DFT results

r²SCAN predicts that OsLaSr2O6 (P21/c, #14) has an electron density of states mass of 2.1 m_e, an effective density of conduction states at 300 K of 7.6e+19 per cm³, a distance to the next conduction band of its spin of 0.32 eV, a hole mass of 3.4 m_e, a hole density of states mass of 4.6 m_e and an effective density of valence states at 300 K of 2.4e+20 per cm³. r2SCAN+rVV10 gives Li3IBr2 (Cc, #9) an electron density of states mass of 0.39 m_e, an effective density of conduction states at 300 K of 6.1e+18 per cm³, a distance to the next conduction band of 1.39 eV, a hole mass of 3.0 m_e, a hole density of states mass of 6.5 m_e and an effective density of valence states at 300 K of 4.2e+20 per cm³. r²SCAN predicts that Aurivillius-phase Ta2Bi2CaO9 (Cmc21, #36) has an electron density of states mass of 1.5 m_e, an effective density of conduction states at 300 K of 4.7e+19 per cm³, a distance to the next conduction band of 0.03 eV, a hole mass of 5.2 m_e, a hole density of states mass of 11 m_e and an effective density of valence states at 300 K of 9.2e+20 per cm³. r²SCAN predicts that GaLi3As2 (Ibam, #72) has an electron density of states mass of 0.34 m_e, an effective density of conduction states at 300 K of 5e+18 per cm³, a distance to the next conduction band of 1.44 eV, a hole mass of 0.48 m_e, a hole density of states mass of 1.5 m_e and an effective density of valence states at 300 K of 4.5e+19 per cm³.